{"compound": "the gas-phase dissociative ionization e⁻ + AsCl2(NHMe) → AsCl(NHMe) + Cl⁺ + 2 e⁻", "method": "PBE0-D3(BJ)//ωB97X-D3(BJ)", "remark": "not checked against measurements", "0 K thermochemical threshold energy [eV]": 16.30}
{"compound": "dissociative electron ionisation of an isolated HfCl3 molecule into HfCl2⁺, atomic chlorine and 2 outgoing electrons", "method": "r²SCAN-D4//ωB97X-D3(BJ)", "remark": "not checked against measurements", "0 K thermochemical threshold energy [eV]": 12.76}
{"compound": "dissociative electron ionisation of an isolated GeClBr molecule into GeCl⁺, atomic bromine and 2 outgoing electrons", "method": "B2GP-PLYP-D3(BJ)//ωB97X-D3(BJ)", "remark": "not checked against measurements", "0 K thermochemical threshold energy [eV]": 10.81}
{"compound": "gas-phase DEA reaction IrBr(CO)2 + e⁻ → Ir(CO)2 + Br⁻", "method": "r²SCAN-D4//ωB97X-D3(BJ)", "remark": "not checked against measurements", "0 K thermochemical threshold energy [eV]": 0.34}